Simulation summary

AgSn3Se4 (space group Cmmm) by r2SCAN+rVV10 -> magnetic moment 0.00 μB/atom
cubic Ti4ON3 (space group #221) by r2SCAN -> magnetic moment 0.00 μB/atom
orthorhombic CsSmSiS4 (space group #19) by r2SCAN (remark: 4f moments left out) -> magnetic moment 0.00 μB/atom
monoclinic Zr-V-Fe-Co compound Zr2V2FeCo (space group #11) by r2SCAN -> magnetic moment 0.00 μB/atom